[DFT (r2SCAN)] monoclinic Sr2Pt2InH2 (space group C2/c, #15), spin-paired calculation: crystallographic density Dx = 7.34 g/cc, cohesive energy = 3.93 eV per atom, electronic density of states at the Fermi level N(EF) = 0.22 per eV per atom
[DFT (r2SCAN)] orthorhombic RbCuSe2 (space group Cmcm, #63): crystallographic density Dx = 3.53 g/cc, energy relative to the most stable decomposition products = 63 meV atom⁻¹